Calculated properties

DFT-LDA run on titanium(IV) sulfide (TiS₂) [P6₃mc] finished: electronic density of states near the Fermi level (within about 0.2 eV) = 0.216 states/eV per atom
DFT-LDA run on PbZnO2 [R-3m] (remark: doubtful) finished: electronic density of states near the Fermi level (within about 0.2 eV) = 0.035 states/eV per atom
DFT (PBE) run on MoZn₇ [Fm3̄m] finished: electronic density of states near the Fermi level (within about 0.2 eV) = 0.295 states/eV per atom
DFT (PBE) run on AuSn₂ [Fm3̄m], cell parameters taken from IrSn₂ finished: electronic density of states near the Fermi level (within about 0.2 eV) = 0.508 states/eV per atom, stiffness matrix element C11 = 174.8 GPa, stiffness matrix element C12 = 125.8 GPa, stiffness matrix element C44 = -10.71 GPa
DFT (PBE) run on rock salt aluminium antimonide [Fm3̄m] finished: electronic density of states near the Fermi level (within about 0.2 eV) = 0.589 states/eV per atom, average Fermi velocity = 8.778 10⁵ m/s, total energy per atom referenced to the zinc-blende (B3) structure = 215.8 meV/atom
SCAN run on AsGa₃N₂ [I4̄m2], -4.5% biaxial strain in (100), no Poisson relaxation finished: electronic density of states near the Fermi level (within about 0.2 eV) = 0.068 states/eV per atom
rev-vdW-DF2 run on NiPSe3 [R-3] (remark: not the ground state) finished: electronic density of states near the Fermi level (within about 0.2 eV) = 0.718 states/eV per atom, spin polarization around the Fermi energy = 5.05 %, largest local magnetic moment (spin contribution) = 0.467 μ_B
PBE+D3(BJ) run on cadmium germanium diphosphide (CdGeP₂) [R3m] finished: electronic density of states near the Fermi level (within about 0.2 eV) = 0.256 states/eV per atom, average Fermi velocity = 3.531 10⁵ m/s
DFT (r2SCAN) run on AsAuLi₂Te₄ [P4̄2m] finished: electronic density of states near the Fermi level (within about 0.2 eV) = 0.284 states/eV per atom
WC run on O₆PbSc₂Sr [P4/mmm] finished: electronic density of states near the Fermi level (within about 0.2 eV) = 0.970 states/eV per atom
optB88-vdW run on MoVS4 [P-6m2], -3.6% biaxial strain in the (0001) plane finished: electronic density of states near the Fermi level (within about 0.2 eV) = 0.408 states/eV per atom, spin polarization around the Fermi energy = -13.18 %, largest local magnetic moment (spin contribution) = 0.424 μ_B
rev-vdW-DF2 run on Al₄C₂Ge [R3m] finished: electronic density of states near the Fermi level (within about 0.2 eV) = 0.259 states/eV per atom
DFT (PBE) run on AsInPSb [Pmm2], ε_biax = +0.75% in the (010) plane (remark: doubtful: the k-mesh, or the interpolation on it, may be too coarse) finished: electronic density of states near the Fermi level (within about 0.2 eV) = 0.259 states/eV per atom, average Fermi velocity = 5.724 10⁵ m/s
DFT (PBE) run on Al₅CuNi₂Ru₂ [P2/m], +2.4% uniaxial strain parallel to [001] finished: electronic density of states near the Fermi level (within about 0.2 eV) = 0.342 states/eV per atom
PW91 run on CoFe₂Ni [P4/mmm], ε_biax = +1% in the (001) plane finished: electronic density of states near the Fermi level (within about 0.2 eV) = 1.035 states/eV per atom, average Fermi velocity = 2.909 10⁵ m/s, spin polarization around the Fermi energy = -70.88 %, largest local magnetic moment (spin contribution) = 2.679 μ_B
BLYP run on MnFePtCo5 [Pmmm], -2.4% uniaxial strain along [001] finished: electronic density of states near the Fermi level (within about 0.2 eV) = 1.526 states/eV per atom, spin polarization around the Fermi energy = -0.32 %, largest local magnetic moment (spin contribution) = 2.473 μ_B
DFT (PBEsol) run on C₂NbZr [P4/mmm] finished: electronic density of states near the Fermi level (within about 0.2 eV) = 0.317 states/eV per atom, average Fermi velocity = 6.659 10⁵ m/s
TPSS run on ordered Zr₀.₂₅Ti₀.₇₅N [C2/m] finished: electronic density of states near the Fermi level (within about 0.2 eV) = 0.410 states/eV per atom
vdW-DF-cx run on NbO₆Sr₂Ti [P4/mmm], cell parameters taken from Sr₂ZrNbO₆ finished: electronic density of states near the Fermi level (within about 0.2 eV) = 0.241 states/eV per atom
DFT (PBE) run on ordered CdSe₀.₅Te₀.₅ [P6̄m2], at p = 3 GPa finished: electronic density of states near the Fermi level (within about 0.2 eV) = 0.150 states/eV per atom, average Fermi velocity = 3.950 10⁵ m/s
LAK run on CoPt2NiGe4 [Pm], +1.6% uniaxial strain along [100] finished: electronic density of states near the Fermi level (within about 0.2 eV) = 0.325 states/eV per atom
DFT (r2SCAN) run on NiSi [Pmmn] finished: electronic density of states near the Fermi level (within about 0.2 eV) = 0.258 states/eV per atom, average Fermi velocity = 6.063 10⁵ m/s
DFT (PBE) run on NiSi2 [Fm-3m] finished: electronic density of states near the Fermi level (within about 0.2 eV) = 0.304 states/eV per atom, average Fermi velocity = 6.861 10⁵ m/s, Voigt–Reuss–Hill shear modulus = 47.31 GPa, E_VRH = 128.0 GPa, stiffness matrix element C11 = 180.9 GPa, stiffness matrix element C12 = 126.7 GPa
DFT (PBEsol) run on Ag₃BiIn₃Sb [Pmm2] (remark: doubtful: the k-mesh, or the interpolation on it, may be too coarse) finished: electronic density of states near the Fermi level (within about 0.2 eV) = 0.379 states/eV per atom
DFT-LDA run on CCrNTi [R3m] finished: electronic density of states near the Fermi level (within about 0.2 eV) = 0.761 states/eV per atom, average Fermi velocity = 2.055 10⁵ m/s, spin polarization around the Fermi energy = 40.22 %, largest local magnetic moment (spin contribution) = 0.764 μ_B
DFT (PBEsol) run on actinium dihydride (AcH₂) [Fm3̄m] finished: electronic density of states near the Fermi level (within about 0.2 eV) = 0.300 states/eV per atom, average Fermi velocity = 5.697 10⁵ m/s
rev-vdW-DF2 run on HfMoS4, sheet, +0.75% biaxial strain in its plane finished: electronic density of states near the Fermi level (within about 0.2 eV) = 0.536 states/eV per atom, strain energy Es = 1.406 meV/atom, average in-plane stress (tensile positive) = 0.997 N/m
DFT (PBEsol) run on CaGe₄LaPd₄ [C2/m], +1.5% uniaxial strain parallel to [010] finished: electronic density of states near the Fermi level (within about 0.2 eV) = 0.533 states/eV per atom, strain energy Es = 1.347 meV/atom, longitudinal stress in uniaxial tension (+) or compression (−) = 1.725 GPa
WC run on silver aluminium telluride (AgAlTe₂) [P3m1] finished: electronic density of states near the Fermi level (within about 0.2 eV) = 0.182 states/eV per atom, average Fermi velocity = 2.889 10⁵ m/s
DFT (PBEsol) run on As₂InTl [P4/mmm] finished: electronic density of states near the Fermi level (within about 0.2 eV) = 0.402 states/eV per atom, average Fermi velocity = 7.934 10⁵ m/s
PBE+D3(BJ) run on BIn₂Sb₃ [Imm2] finished: electronic density of states near the Fermi level (within about 0.2 eV) = 0.081 states/eV per atom
r²SCAN+rVV10 run on MoSe₄Ta [P2/m], at p = 0.5 GPa finished: electronic density of states near the Fermi level (within about 0.2 eV) = 0.513 states/eV per atom